crystal & case & functional & remark & result \\
\hline
silanol-terminated SiO$_{2}$ (α-cristobalite, (101) face) with 4.9 single ≡Si–OH sites per nm² & surface O atom (bonded to H, and to S of the adsorbate; accepting an H bond from O, donating an H bond to O; 0.5 Å above the adsorbate-free surface's top heavy atom) beside reacted atomic S (turned into HOS (with OH from the slab, on Si)), coverage 0.61 per nm² & r2SCAN on r2SCAN+rVV10 geometries & other products may be lower & Bader charge on O in the ground state -1.22 e; O Bader charge (core-hole state, incl. hole charge) -0.76 e \\
gas-phase reaction SnH3(hmds) → SnH2 + SiMe3(NHSiMe3) & hmds: bis(trimethylsilyl)amido & ωB97M-V//PBE0-D3(BJ) & not checked against measurements & ΔH(298 K) of reaction 82.0 kJ mol⁻¹; ΔG$_{rxn}$ at 298 K and 1 bar 31 kJ mol⁻¹; ΔG$_{rxn}$ at 500 K and 1 bar -3 kJ mol⁻¹; ΔG$_{rxn}$ at 700 K and 1 bar -37 kJ mol⁻¹ \\
CsCl-type NiAl Σ3 (112)[1$\bar{1}$0] symmetric tilt boundary with Cl replacing Al & 4.98 solute atoms per nm² & r2SCAN + Landauer transport & this method missed its lab check on pure metals' clean boundaries; the solute changed the boundary's structure; may not be converged & additional specific resistance due to the solute 0.906 fΩ m²; specific resistance (resistance × area) 1.20 fΩ m²; mean electron reflectance 55.6 %; Landauer conductance per unit cross-sectional area 0.4646 ×10¹⁵ S/m² \\
amorphous In-Ga-Zn oxide (In:Ga:Zn = 2:2:1) & metal with a share of the trapped electrons at interstitial H (charge -1; with two electrons trapped on metals) & LAK on r2SCAN geometries & such values missed their lab check, which had only other elements; a learned potential made the glass; some sites may ionize in a larger cell; some sites aren't minima in HSE06; some sites include a lasting rearrangement of the glass; most sites are probably less stable than at charge +1 & average absolute ¹¹⁵In quadrupole coupling constant C_Q for the 11 sites where In is bonded to 5 O 228 MHz \\